DFT results

Q: What does r2SCAN+rVV10 give for TaNb2Mo4W4 (C2/m) (remark: doubtful: it includes the strain energy of another functional's geometry)?
A: The alloy formation enthalpy from the C2/m parent compounds TaNb2W8 and TaNb2Mo8 is -10.12 meV atom⁻¹.